When CaSiGeO5 (space group C2/c, monoclinic) is calculated with r2SCAN+rVV10, the excess enthalpy over a mechanical mixture of C2/c CaGe2O5 and C2/c CaSi2O5 is -39.45 meV atom⁻¹.